Calculated properties

PBE run on orthorhombic RuN2 (No. 58) finished: shear modulus = 170 GPa, Young's modulus of elasticity = 426 GPa
GW (G0W0 from HSE06) run on rhombohedral K3ZnPH2 (No. 160), start: HSE06 finished: computed VBM–CBM gap = 2.8 eV
HSE06 run on rhombohedral NaBiTi2O6 (No. 146) finished: enthalpy of formation = -2.5 eV per atom
r2SCAN run on CsNaTe (P4/nmm) finished: ε_elec from r2SCAN = 3.97
PBE run on TlBa2NbO6 (Fm-3m) finished: volume per atom = 15 A^3/atom
r2SCAN+U run on rhombohedral Ni5Te2O12 (No. 146) finished: computed VBM–CBM gap = 0.5 eV
r2SCAN run on Th2Co15Al2 (R-3m) finished: maximum local magnetic moment = 1.79 μ_B, volume magnetization μ_0M = 1.04 T, modulus of the electron spin polarization P(E_F) = 45 %, energy gain of the FM state over the most stable alternative spin configuration = 145 meV per magnetic atom
r2SCAN run on monoclinic V3Re3Os2B4 (No. 6) finished: bulk modulus = 349 GPa